With a mean-field microkinetic model on r2SCAN+rVV10//rev-vdW-DF2 (worse than guessing on published processes), we obtain for thermal atomic layer deposition of cobalt on Co(0001) from Co(Me-amd)2, O2 and NH3 dosed in that order (doses: 10 Pa for 2 s then 100 Pa for 10 s then 100 Pa for 10 s, with 5 s purges, Me-amd: N,N'-dimethylacetamidinate) (remark: this model missed its lab check; the model has no sink for the precursor's carbon, so any that stays limits growth; the precursor may be bound too weakly, as this method favours another spin; saturation is unsure, as dense layers rebuild the surface; self-limited growth) a net Co growth per cycle at 400 °C of 2.9 atoms/nm². Calculations on thermal ALD of CoAl on Al/Co-terminated CoAl(110) from Co(iPr-amd)2, then Al(CH3)3, then H2 (doses: 10 Pa for 2 s then 100 Pa for 10 s then 100 Pa for 10 s, with 5 s purges, iPr-amd: N,N'-diisopropylacetamidinate) with a mean-field microkinetic model on rev-vdW-DF2 (worse than guessing on published processes) (remark: this model missed its lab check; the precursor already loosens a ligand as it lands; the model has no sink for the precursor's carbon, so any that stays limits growth; by-products leave only because the model's crowding weakens their binding; growth, off the film's composition; the co-reactant alone keeps depositing its own metal) yield a net Co growth per cycle at 400 °C of 0.50 atoms/nm². Calculations on thermal ALD of CoSi2 on Co/Si-terminated CoSi2(110) from Co(Me-amd)2, then SiH2I2 (doses: 10 Pa for 2 s then 100 Pa for 10 s, with 5 s purges, Me-amd: N,N'-dimethylacetamidinate) with a mean-field microkinetic model on r2SCAN+rVV10//rev-vdW-DF2 (worse than guessing on published processes) (remark: this model missed its lab check; the model has no sink for the precursor's carbon, so any that stays limits growth; some by-products' volatility is assumed; the precursor may be bound too weakly, as this method favours another spin; no growth of CoSi2, with solid C favoured; that may be false, as this functional puts deposition too far uphill) yield a net Co growth per cycle at 100 °C of 0.0052 atoms/nm², a net Si growth per cycle at 100 °C of 0.010 atoms/nm², a net Co growth per cycle at 200 °C of 0.00 atoms/nm², a net Si growth per cycle at 200 °C of 0.00 atoms/nm², a net Co growth per cycle at 300 °C of 0.00 atoms/nm² and a net Si growth per cycle at 300 °C of 0.00 atoms/nm².